Within r²SCAN+rVV10 on rescaled PBEsol geometries, the step along [011] on the Al-ended (100) surface of NiAl (Pm-3m) (unreconstructed, one layer high, from the vicinal (3 -1 1) surface with terraces 6.1 Å wide, second lowest-energy edge termination in PBEsol at midway chemical potentials, whose least coordinated atom is Al with 6 neighbours, stoichiometric) (remark: rough, as it depends on the slab's thickness; such dipoles came out smaller than the few measured ones) is found to have an electric dipole moment of one repeat length of step (positive for work function change ΔΦ < 0) of 0.099 D.

the aqueous cleavage of the Ge-F bond of [GeF5-F]²⁻ by water (3 further explicit waters, in pure water, dissociative path) was studied in LC-ωPBE-D3(BJ)/SMD//B3LYP-D4 (remark: this method missed its lab check; the change with temperature is unreliable; continuum solvation is poor at so high a charge), where its log10 of the Eyring rate constant per bond (s⁻¹) in pure water at 80 °C equals -2.5 and its log10 of the Eyring rate constant per bond (s⁻¹) in pure water at 160 °C equals -1.0.

Within HSE06, silicon-site platinum (Pt_Si) in zinc-blende Si0.5Ge0.5 (ordered alloy, ground-state structure in each charge state) (remark: the spin is unsure; not checked against measurements) is found to have a change in defect formation energy at -1.5% volumetric strain under hydrostatic deformation, charge state -1, Fermi level at the VBM of 9 meV, a change in defect formation energy at +1.5% volumetric strain under hydrostatic deformation, charge state -1, Fermi level at the VBM of -10 meV, a formation energy shift for q = -1 at EF = EV under -2% in-plane biaxial strain on (001), energetically preferred orientation of -306 meV, a formation energy shift for q = -1 at EF = EV under +2% in-plane biaxial strain on (001), energetically preferred orientation of -426 meV, a strain-induced shift in formation energy for the lowest-energy defect orientation, uniaxial stress along [110], -1% strain, q = -1, EF = E_VBM of -121 meV and a strain-induced shift in formation energy for the lowest-energy defect orientation, uniaxial stress along [110], +1% strain, q = -1, EF = E_VBM of -149 meV.

Within HSE06 on r²SCAN+rVV10 geometries, Hf_Al substitutional defect at the 180° DW on (10-10) in wz-AlN (motion of a zigzag IDB* constrained to be planar, biaxial basal strain Δa/a = +2%, one defect (q = +1) in each 93 Å² of wall) (remark: not checked against measurements) is found to have an activation energy for motion of an equal area of pristine domain wall of 2.491 eV.

Within PBE0-D3(BJ), the gas-phase reaction PbEt → Pb + Et (remark: spin-orbit coupling is treated only roughly) is found to have a DH_298 (bond dissociation enthalpy) of 118.9 kJ/mol and a reaction entropy at 298 K and 1 bar of 115 J/(mol K).

Ru(acac)2 → Ru(CH3C(O)CHC(CH2)O)(acac) + H (all species adsorbed on Ru(10-11)) (acac: acetylacetonate) was studied in harmonic transition-state theory on optB88-vdW//rev-vdW-DF2 (remark: the same calculation in rev-vdW-DF2 missed its lab check on barriers), where its log10 of the forward rate constant in s⁻¹ at 200 °C equals 11.2, its log10 of the forward rate constant in s⁻¹ at 300 °C equals 11.3, its log10 of the forward rate constant in s⁻¹ at 400 °C equals 11.4 and its log₁₀(k_−1/s⁻¹), reverse step, per site with θ = 1 for each reacting adsorbate, T = 300 °C equals 5.7.

Within r²SCAN+rVV10//rev-vdW-DF2, surface decomposition of CH3C(CH2)NCCH3* to CH3CNC(CH2)CH2* + H* on the Al termination of θ-CuAl2(001) (remark: not checked against measurements) is found to have an energy change of the surface reaction, each species adsorbed on its own of 0.34 eV.

Within HSE06+rVV10 on r²SCAN+rVV10 geometries, lone Cr atom on a substrate-free pristine 1T-HfSe2 single layer (remark: not checked against measurements; may not be converged) is found to have a through-sheet diffusion barrier from where the atom lands of 2.82 eV.

the elementary step Al(acac)(CH3CH(CH2)CH3)2* → Al(CH3CH(CH2)CH3)2* + acac* over IrAl(110) with mixed Al/Ir termination (acac: acetylacetonate) was studied in r²SCAN+rVV10//rev-vdW-DF2 (remark: this method puts whole depositions too far uphill), where its energy change of the surface reaction, each species adsorbed on its own equals 0.13 eV.

The fluorine-hydrogen pair (F_O–H_i) in m-HfO2 (O site, CN = 3 (Hf), d_avg = 2.08 Å, M = 1 μB (q = -1), 0 μB (q = -2), metastable at q = -2) was studied in HSE06 (remark: one charge is never the lowest (negative U); one charge would lose its carrier to a band; such values missed their lab check), where its E_rel (q = -1, from the q = -2 geometry) equals 0.83 eV, its Huang–Rhys factor on the q = -1 potential energy surface, starting from the q = -2 structure equals 23, its ħΩ (charge -1, -1/-2 configuration coordinate) equals 27 meV and its ħΩ (charge -2, -1/-2 configuration coordinate) equals 27 meV.

Within PBE0-D3(BJ), the gas-phase reaction Ni(CO)3(N2) → Ni(CO)2(N2) + CO is found to have a length of the Ni-C bond to the dissociating ligand before dissociation of 1.797 Å, a summed Wiberg-Mayer bond order to the departing ligand of 0.65, a relaxed force constant of the cleaved bond, before cleavage of 226 N/m, a net Bader charge on the leaving group in the reactant of -0.14 e and a ΔE_elec for dissociation into unrelaxed fragments of 168 kJ/mol.

polar o-Hf0.5Zr0.5O2 with 3.12% of the cations replaced by Ca and 1.56% of the O sites left vacant as compensation (biaxially strained (-1%) (001) film, one Zr16Hf15CaO63 special quasi-random supercell, monodomain state, direction 1 the long axis and direction 3 the polar axis, with P measured from fluorite) was studied in LDA (remark: not checked against measurements), where its elastic stiffness constant C11 equals 424 GPa, its elastic stiffness constant C22 equals 396 GPa, its elastic stiffness constant C33 equals 403 GPa, its elastic stiffness constant C23 equals 145 GPa, its elastic stiffness constant C13 equals 147 GPa and its elastic stiffness constant C12 equals 190 GPa.

Within ωB97X-D3(BJ), gaseous MgH(NMe2)⁻ (doublet, anion of: (dimethylamido)hydridomagnesium) is found to have a Hirshfeld charge on Mg of -0.09 e, a Hirshfeld charge of the monatomic H ligand on the Mg center of -0.32 e, a sum of Hirshfeld atomic charges in the dimethylamido ligand of -0.60 e, a Mg Hirshfeld spin population of 0.83, a Hirshfeld spin population on the terminal H atom bonded to the central Mg of 0.06 and a Hirshfeld spin on the dimethylamide ligand of 0.11.

the reaction Ti(N(CH3)2)* → Ti(CH3NCH2)* + H* on Si/Ti-terminated C54-TiSi2(131) (axes a < b < c) was studied in optB88-vdW//rev-vdW-DF2 (remark: this method puts whole depositions too far uphill), where its energy change of the surface reaction, each species adsorbed on its own equals 0.28 eV.

the Sc–Sr pair (neutral atoms, isolated) (collision: head-on, energy: CM frame, electronic state: lowest found) was studied in scalar-relativistic MP2 (remark: not checked against measurements; less sure, as one determinant describes the pair poorly), where its minimum approach distance at an energy of 1 eV equals 2.724 Å and its minimum approach distance at an energy of 3 eV equals 2.258 Å.

W(NtBu)2(NMe2)2 adsorbed on bare Ir(111) (coverage 0.63 per nm², intact) was studied in r²SCAN+rVV10, where its net QTAIM charge of the adsorbate equals 0.22 e and its work function change upon adsorption equals -1.68 eV.